When Gd2SnS5 [Pbam] is calculated with r2SCAN, the √⟨u_a²⟩ of Gd at 298 K is 0.098 angstrom, the rms displacement of Gd along the b axis at 298 K is 0.081 angstrom, the Gd c-axis RMS displacement at 298 K is 0.072 angstrom, the √⟨u_a²⟩ of Sn at 298 K is 0.091 angstrom, the rms displacement of Sn along the b axis at 298 K is 0.079 angstrom and the Sn c-axis RMS displacement at 298 K is 0.073 angstrom.

When orthorhombic Hg(OH)F [P2₁2₁2₁] is calculated with r2SCAN, the √⟨u_a²⟩ of H at 298 K is 0.149 angstrom, the rms displacement of H along the b axis at 298 K is 0.182 angstrom, the H c-axis RMS displacement at 298 K is 0.169 angstrom, the √⟨u_a²⟩ of F at 298 K is 0.129 angstrom, the rms displacement of F along the b axis at 298 K is 0.165 angstrom and the F c-axis RMS displacement at 298 K is 0.156 angstrom.

We ran r2SCAN on trigonal CaSiTeO₆ [P312] and found that its Ca c-axis RMS displacement at 298 K is 0.071 angstrom, its √⟨u_⊥c²⟩ of Ca at 298 K is 0.083 angstrom, its Si c-axis RMS displacement at 298 K is 0.073 angstrom, its √⟨u_⊥c²⟩ of Si at 298 K is 0.057 angstrom, its Te c-axis RMS displacement at 298 K is 0.066 angstrom and its √⟨u_⊥c²⟩ of Te at 298 K is 0.050 angstrom.

We ran r2SCAN on orthorhombic TaRuP [Pnma] and found that its √⟨u_a²⟩ of Ta at 298 K is 0.056 angstrom, its rms displacement of Ta along the b axis at 298 K is 0.069 angstrom, its Ta c-axis RMS displacement at 298 K is 0.053 angstrom, its √⟨u_a²⟩ of Ru at 298 K is 0.054 angstrom, its rms displacement of Ru along the b axis at 298 K is 0.054 angstrom and its Ru c-axis RMS displacement at 298 K is 0.058 angstrom.

We ran r2SCAN on tetragonal Cu₂Te₂O₅Br₂ [P-4] and found that its O c-axis RMS displacement at 298 K is 0.095 angstrom and its √⟨u_⊥c²⟩ of O at 298 K is 0.131 angstrom.

We ran r2SCAN on orthorhombic K₂PdS₂ [Immm] and found that its √⟨u_a²⟩ of S at 298 K is 0.095 angstrom, its rms displacement of S along the b axis at 298 K is 0.099 angstrom and its S c-axis RMS displacement at 298 K is 0.134 angstrom.

When monoclinic Ti₂VC₂ [C2/m] is calculated with r2SCAN, the √⟨u_a²⟩ of C at 298 K is 0.059 angstrom, the rms displacement of C along the b axis at 298 K is 0.060 angstrom and the C c-axis RMS displacement at 298 K is 0.060 angstrom.

We ran r²SCAN+rVV10 on orthorhombic Rb₃PbCl₅ [Pnma] and found that its √⟨u_a²⟩ of Rb at 298 K is 0.167 angstrom, its rms displacement of Rb along the b axis at 298 K is 0.145 angstrom, its Rb c-axis RMS displacement at 298 K is 0.169 angstrom, its √⟨u_a²⟩ of Pb at 298 K is 0.142 angstrom, its rms displacement of Pb along the b axis at 298 K is 0.139 angstrom and its Pb c-axis RMS displacement at 298 K is 0.133 angstrom.

We ran r²SCAN+rVV10 on SrBr2 [Pnma] and found that its √⟨u_a²⟩ of Sr at 298 K is 0.132 angstrom, its rms displacement of Sr along the b axis at 298 K is 0.129 angstrom, its Sr c-axis RMS displacement at 298 K is 0.131 angstrom, its √⟨u_a²⟩ of Br at 298 K is 0.136 angstrom, its rms displacement of Br along the b axis at 298 K is 0.144 angstrom and its Br c-axis RMS displacement at 298 K is 0.134 angstrom.

When KLa2TaO6 [C2/m] is calculated with r2SCAN, the √⟨u_a²⟩ of K at 298 K is 0.099 angstrom, the rms displacement of K along the b axis at 298 K is 0.111 angstrom, the K c-axis RMS displacement at 298 K is 0.119 angstrom, the √⟨u_a²⟩ of La at 298 K is 0.070 angstrom, the rms displacement of La along the b axis at 298 K is 0.068 angstrom and the La c-axis RMS displacement at 298 K is 0.072 angstrom.

We ran r2SCAN on tetragonal BaHfN₂ [P4/nmm] and found that its Ba c-axis RMS displacement at 298 K is 0.091 angstrom, its √⟨u_⊥c²⟩ of Ba at 298 K is 0.094 angstrom, its Hf c-axis RMS displacement at 298 K is 0.063 angstrom, its √⟨u_⊥c²⟩ of Hf at 298 K is 0.059 angstrom, its N c-axis RMS displacement at 298 K is 0.093 angstrom and its √⟨u_⊥c²⟩ of N at 298 K is 0.090 angstrom.

When Na3Mg2P5O16 [P2/c] is calculated with r2SCAN, the √⟨u_a²⟩ of P at 298 K is 0.077 angstrom, the rms displacement of P along the b axis at 298 K is 0.079 angstrom, the P c-axis RMS displacement at 298 K is 0.078 angstrom, the √⟨u_a²⟩ of O at 298 K is 0.104 angstrom, the rms displacement of O along the b axis at 298 K is 0.107 angstrom and the O c-axis RMS displacement at 298 K is 0.101 angstrom.

We ran r²SCAN+U on rhombohedral Ba₄CaMn₂MoO₁₂ [R3m] and found that its Ba c-axis RMS displacement at 298 K is 0.105 angstrom, its √⟨u_⊥c²⟩ of Ba at 298 K is 0.091 angstrom, its Ca c-axis RMS displacement at 298 K is 0.071 angstrom, its √⟨u_⊥c²⟩ of Ca at 298 K is 0.072 angstrom, its Mn c-axis RMS displacement at 298 K is 0.066 angstrom and its √⟨u_⊥c²⟩ of Mn at 298 K is 0.070 angstrom.

When monoclinic CaNb₂O₆ [C2/m] is calculated with r2SCAN, the √⟨u_a²⟩ of O at 298 K is 0.091 angstrom, the rms displacement of O along the b axis at 298 K is 0.093 angstrom and the O c-axis RMS displacement at 298 K is 0.093 angstrom.

We ran r²SCAN+U on monoclinic Fe₂TiO₄ [C2/c] and found that its √⟨u_a²⟩ of O at 298 K is 0.080 angstrom, its rms displacement of O along the b axis at 298 K is 0.078 angstrom and its O c-axis RMS displacement at 298 K is 0.080 angstrom.

We ran r2SCAN on hexagonal CdThMo₃O₁₂ [P6₃/m] and found that its O c-axis RMS displacement at 298 K is 0.127 angstrom and its √⟨u_⊥c²⟩ of O at 298 K is 0.123 angstrom.

We ran r²SCAN+U on Ba3Mn2IrO9 [R-3m] and found that its Ba c-axis RMS displacement at 298 K is 0.098 angstrom, its √⟨u_⊥c²⟩ of Ba at 298 K is 0.079 angstrom, its Mn c-axis RMS displacement at 298 K is 0.060 angstrom, its √⟨u_⊥c²⟩ of Mn at 298 K is 0.062 angstrom, its Ir c-axis RMS displacement at 298 K is 0.056 angstrom and its √⟨u_⊥c²⟩ of Ir at 298 K is 0.065 angstrom.

When rhombohedral GaSb₃(PO₄)₆ [R3] is calculated with r2SCAN, the Ga c-axis RMS displacement at 298 K is 0.067 angstrom, the √⟨u_⊥c²⟩ of Ga at 298 K is 0.069 angstrom, the Sb c-axis RMS displacement at 298 K is 0.061 angstrom, the √⟨u_⊥c²⟩ of Sb at 298 K is 0.060 angstrom, the P c-axis RMS displacement at 298 K is 0.069 angstrom and the √⟨u_⊥c²⟩ of P at 298 K is 0.065 angstrom.

We ran r²SCAN+U on MgV2O5 [Cmcm] and found that its √⟨u_a²⟩ of Mg at 298 K is 0.077 angstrom, its rms displacement of Mg along the b axis at 298 K is 0.082 angstrom, its Mg c-axis RMS displacement at 298 K is 0.097 angstrom, its √⟨u_a²⟩ of V at 298 K is 0.070 angstrom, its rms displacement of V along the b axis at 298 K is 0.077 angstrom and its V c-axis RMS displacement at 298 K is 0.062 angstrom.

When FrLaF4 [Pnma] is calculated with r2SCAN, the √⟨u_a²⟩ of Fr at 298 K is 0.107 angstrom, the rms displacement of Fr along the b axis at 298 K is 0.131 angstrom, the Fr c-axis RMS displacement at 298 K is 0.124 angstrom, the √⟨u_a²⟩ of La at 298 K is 0.085 angstrom, the rms displacement of La along the b axis at 298 K is 0.078 angstrom and the La c-axis RMS displacement at 298 K is 0.090 angstrom.

When trigonal RhSF [P3m1] is calculated with r²SCAN+rVV10, the Rh c-axis RMS displacement at 298 K is 0.106 angstrom, the √⟨u_⊥c²⟩ of Rh at 298 K is 0.068 angstrom, the S c-axis RMS displacement at 298 K is 0.107 angstrom, the √⟨u_⊥c²⟩ of S at 298 K is 0.075 angstrom, the F c-axis RMS displacement at 298 K is 0.113 angstrom and the √⟨u_⊥c²⟩ of F at 298 K is 0.105 angstrom.

When CaAlB3O7 [Cmme] is calculated with r2SCAN, the √⟨u_a²⟩ of Ca at 298 K is 0.093 angstrom, the rms displacement of Ca along the b axis at 298 K is 0.087 angstrom, the Ca c-axis RMS displacement at 298 K is 0.087 angstrom, the √⟨u_a²⟩ of Al at 298 K is 0.064 angstrom, the rms displacement of Al along the b axis at 298 K is 0.053 angstrom and the Al c-axis RMS displacement at 298 K is 0.051 angstrom.

When orthorhombic Rb₃TaS₄ [Pnma] is calculated with r²SCAN+rVV10, the √⟨u_a²⟩ of Rb at 298 K is 0.157 angstrom, the rms displacement of Rb along the b axis at 298 K is 0.196 angstrom, the Rb c-axis RMS displacement at 298 K is 0.161 angstrom, the √⟨u_a²⟩ of Ta at 298 K is 0.114 angstrom, the rms displacement of Ta along the b axis at 298 K is 0.139 angstrom and the Ta c-axis RMS displacement at 298 K is 0.116 angstrom.

When orthorhombic ordered Mg₀.₅Zn₀.₅F₂ [Pnc2] is calculated with r2SCAN, the √⟨u_a²⟩ of Mg at 298 K is 0.078 angstrom, the rms displacement of Mg along the b axis at 298 K is 0.082 angstrom, the Mg c-axis RMS displacement at 298 K is 0.081 angstrom, the √⟨u_a²⟩ of Zn at 298 K is 0.078 angstrom, the rms displacement of Zn along the b axis at 298 K is 0.084 angstrom and the Zn c-axis RMS displacement at 298 K is 0.082 angstrom.

When monoclinic Cu₂(PO₄)F [C2/c] is calculated with r2SCAN, the √⟨u_a²⟩ of O at 298 K is 0.095 angstrom, the rms displacement of O along the b axis at 298 K is 0.089 angstrom, the O c-axis RMS displacement at 298 K is 0.086 angstrom, the √⟨u_a²⟩ of F at 298 K is 0.083 angstrom, the rms displacement of F along the b axis at 298 K is 0.114 angstrom and the F c-axis RMS displacement at 298 K is 0.110 angstrom.

We ran r2SCAN on rhombohedral LiCa₃RuO₆ [R-3c] and found that its Li c-axis RMS displacement at 298 K is 0.108 angstrom, its √⟨u_⊥c²⟩ of Li at 298 K is 0.155 angstrom, its Ca c-axis RMS displacement at 298 K is 0.076 angstrom, its √⟨u_⊥c²⟩ of Ca at 298 K is 0.079 angstrom, its Ru c-axis RMS displacement at 298 K is 0.058 angstrom and its √⟨u_⊥c²⟩ of Ru at 298 K is 0.059 angstrom.

When CoMn(PO4)2 [P21/m] is calculated with r²SCAN+U, the √⟨u_a²⟩ of P at 298 K is 0.072 angstrom, the rms displacement of P along the b axis at 298 K is 0.069 angstrom, the P c-axis RMS displacement at 298 K is 0.064 angstrom, the √⟨u_a²⟩ of O at 298 K is 0.085 angstrom, the rms displacement of O along the b axis at 298 K is 0.091 angstrom and the O c-axis RMS displacement at 298 K is 0.085 angstrom.

When Ba3Sc2O5F2 [I4/mmm] is calculated with r2SCAN, the Ba c-axis RMS displacement at 298 K is 0.084 angstrom, the √⟨u_⊥c²⟩ of Ba at 298 K is 0.087 angstrom, the Sc c-axis RMS displacement at 298 K is 0.075 angstrom, the √⟨u_⊥c²⟩ of Sc at 298 K is 0.065 angstrom, the O c-axis RMS displacement at 298 K is 0.111 angstrom and the √⟨u_⊥c²⟩ of O at 298 K is 0.088 angstrom.

When tetragonal SrMnSbF [P4/nmm] is calculated with r2SCAN, the Sr c-axis RMS displacement at 298 K is 0.110 angstrom, the √⟨u_⊥c²⟩ of Sr at 298 K is 0.096 angstrom, the Mn c-axis RMS displacement at 298 K is 0.111 angstrom, the √⟨u_⊥c²⟩ of Mn at 298 K is 0.099 angstrom, the Sb c-axis RMS displacement at 298 K is 0.097 angstrom and the √⟨u_⊥c²⟩ of Sb at 298 K is 0.095 angstrom.

When monoclinic Ba₂Ta₆O₁₅(SeO₃)₂ [C2/m] is calculated with r2SCAN, the √⟨u_a²⟩ of Ba at 298 K is 0.084 angstrom, the rms displacement of Ba along the b axis at 298 K is 0.086 angstrom, the Ba c-axis RMS displacement at 298 K is 0.103 angstrom, the √⟨u_a²⟩ of Ta at 298 K is 0.058 angstrom, the rms displacement of Ta along the b axis at 298 K is 0.061 angstrom and the Ta c-axis RMS displacement at 298 K is 0.060 angstrom.

We ran r2SCAN on tetragonal Hf₃Ni₄Bi₂Sb₂ [I-42m] and found that its Hf c-axis RMS displacement at 298 K is 0.065 angstrom, its √⟨u_⊥c²⟩ of Hf at 298 K is 0.064 angstrom, its Ni c-axis RMS displacement at 298 K is 0.072 angstrom, its √⟨u_⊥c²⟩ of Ni at 298 K is 0.071 angstrom, its Bi c-axis RMS displacement at 298 K is 0.062 angstrom and its √⟨u_⊥c²⟩ of Bi at 298 K is 0.078 angstrom.

When YI3 [R-3] is calculated with r²SCAN+rVV10, the Y c-axis RMS displacement at 298 K is 0.157 angstrom, the √⟨u_⊥c²⟩ of Y at 298 K is 0.139 angstrom, the I c-axis RMS displacement at 298 K is 0.163 angstrom and the √⟨u_⊥c²⟩ of I at 298 K is 0.166 angstrom.